{"compound": "gas-phase reaction Te(OMe)2 → Te(OMe) + OMe", "method": "a collision-limit estimate on PBE0-D3(BJ)", "remark": "not checked against measurements", "log10 of an upper bound on the high-pressure rate constant in s⁻¹ (200 °C)": -5.3, "log10 of an upper bound on the high-pressure rate constant in s⁻¹ (300 °C)": -1.1, "log10 of an upper bound on the high-pressure rate constant in s⁻¹ (400 °C)": 1.8}